Simulation summary

With rVV10, we obtain for MoSnS<sub>3</sub>Te [P3m1, #156] a lowest optical phonon at the zone centre (negative if imaginary) of -30.82 cm⁻¹.
With PBEsol, we obtain for γ′-Ni3Al [Pm-3m] (+3.6% biaxial strain in the (110) plane) a lowest optical phonon at the zone centre (negative if imaginary) of 183.7 cm⁻¹.
With r2SCAN, we obtain for KAu2SbSe4 [I-42m] (on the lattice of KAg2SbSe4) a lowest optical phonon at the zone centre (negative if imaginary) of -59.18 cm⁻¹.
With LDA, we obtain for Ge2S2SeTe [P3m1] a lowest optical phonon at the zone centre (negative if imaginary) of 13.49 cm⁻¹.